DFT results

When BaSm2PdO5 (P4/mbm) is calculated with r2SCAN, the lattice thermal conductivity in its best direction at 300 K by the Boltzmann equation in r2SCAN is 3.65 W/(m K). We ran r2SCAN on MgGa2SiP4 (I-42m) (temperature: 300) and found that its lattice thermal conductivity in its best direction at 300 K by the Boltzmann equation in r2SCAN is 31.16 W/(m K), its mean lattice thermal conductivity with one isotope of each element at 300 K by the Boltzmann equation in r2SCAN is 30.52 W/(m K), its share of the heat-carrying phonons' scattering that is by four-phonon collisions at 300 K by the Boltzmann equation in r2SCAN is 5.5 %, its free path beyond which half of the heat is carried at 300 K by the Boltzmann equation in r2SCAN is 333.0 nm, its lattice thermal conductivity along a at 300 K by the Boltzmann equation in r2SCAN is 31.16 W/(m K) and its lattice thermal conductivity along b at 300 K by the Boltzmann equation in r2SCAN is 31.16 W/(m K). When Ag3Sn5P6 (I-43m) (temperature: 300) is calculated with r2SCAN, the lattice thermal conductivity in its best direction at 300 K by the Boltzmann equation in r2SCAN is 0.58 W/(m K), the mean lattice thermal conductivity with one isotope of each element at 300 K by the Boltzmann equation in r2SCAN is 0.58 W/(m K), the share of the heat-carrying phonons' scattering that is by four-phonon collisions at 300 K by the Boltzmann equation in r2SCAN is 36.0 %, the free path beyond which half of the heat is carried at 300 K by the Boltzmann equation in r2SCAN is 3.7 nm, the lattice thermal conductivity along a at 300 K by the Boltzmann equation in r2SCAN is 0.58 W/(m K) and the lattice thermal conductivity along b at 300 K by the Boltzmann equation in r2SCAN is 0.58 W/(m K). We ran r²SCAN+rVV10 on Be3PtTe4 (P4_2/mmc) (temperature: 300) and found that its lattice thermal conductivity in its best direction at 300 K by the Boltzmann equation in r2SCAN is 31.06 W/(m K), its mean lattice thermal conductivity with one isotope of each element at 300 K by the Boltzmann equation in r2SCAN is 27.40 W/(m K), its share of the heat-carrying phonons' scattering that is by four-phonon collisions at 300 K by the Boltzmann equation in r2SCAN is 7.2 %, its free path beyond which half of the heat is carried at 300 K by the Boltzmann equation in r2SCAN is 92.4 nm, its lattice thermal conductivity along a at 300 K by the Boltzmann equation in r2SCAN is 31.06 W/(m K) and its lattice thermal conductivity along b at 300 K by the Boltzmann equation in r2SCAN is 31.06 W/(m K). We ran r2SCAN on ZnGe3Si4As2 (I-4m2) (temperature: 300) and found that its lattice thermal conductivity in its best direction at 300 K by the Boltzmann equation in r2SCAN is 41.02 W/(m K), its mean lattice thermal conductivity with one isotope of each element at 300 K by the Boltzmann equation in r2SCAN is 38.49 W/(m K), its share of the heat-carrying phonons' scattering that is by four-phonon collisions at 300 K by the Boltzmann equation in r2SCAN is 11.1 %, its free path beyond which half of the heat is carried at 300 K by the Boltzmann equation in r2SCAN is 228.6 nm, its lattice thermal conductivity along a at 300 K by the Boltzmann equation in r2SCAN is 41.02 W/(m K) and its lattice thermal conductivity along b at 300 K by the Boltzmann equation in r2SCAN is 41.02 W/(m K). We ran r2SCAN on AuScO2 (R-3m) (temperature: 300) and found that its lattice thermal conductivity in its best direction at 300 K by the Boltzmann equation in r2SCAN is 22.25 W/(m K), its mean lattice thermal conductivity with one isotope of each element at 300 K by the Boltzmann equation in r2SCAN is 17.82 W/(m K), its share of the heat-carrying phonons' scattering that is by four-phonon collisions at 300 K by the Boltzmann equation in r2SCAN is 13.3 %, its free path beyond which half of the heat is carried at 300 K by the Boltzmann equation in r2SCAN is 42.8 nm, its lattice thermal conductivity along a at 300 K by the Boltzmann equation in r2SCAN is 15.59 W/(m K) and its lattice thermal conductivity along b at 300 K by the Boltzmann equation in r2SCAN is 15.59 W/(m K). When MgHfS3 (R3c) (temperature: 300) is calculated with r2SCAN, the lattice thermal conductivity in its best direction at 300 K by the Boltzmann equation in r2SCAN is 4.35 W/(m K), the mean lattice thermal conductivity with one isotope of each element at 300 K by the Boltzmann equation in r2SCAN is 3.65 W/(m K), the share of the heat-carrying phonons' scattering that is by four-phonon collisions at 300 K by the Boltzmann equation in r2SCAN is 7.4 %, the free path beyond which half of the heat is carried at 300 K by the Boltzmann equation in r2SCAN is 49.5 nm, the lattice thermal conductivity along a at 300 K by the Boltzmann equation in r2SCAN is 3.28 W/(m K) and the lattice thermal conductivity along b at 300 K by the Boltzmann equation in r2SCAN is 3.28 W/(m K). When OsB4 (P4_2/nmc) (temperature: 300) is calculated with r2SCAN, the lattice thermal conductivity in its best direction at 300 K by the Boltzmann equation in r2SCAN is 77.12 W/(m K), the mean lattice thermal conductivity with one isotope of each element at 300 K by the Boltzmann equation in r2SCAN is 80.32 W/(m K), the share of the heat-carrying phonons' scattering that is by four-phonon collisions at 300 K by the Boltzmann equation in r2SCAN is 0.7 %, the free path beyond which half of the heat is carried at 300 K by the Boltzmann equation in r2SCAN is 270.1 nm, the lattice thermal conductivity along a at 300 K by the Boltzmann equation in r2SCAN is 77.12 W/(m K) and the lattice thermal conductivity along b at 300 K by the Boltzmann equation in r2SCAN is 77.12 W/(m K).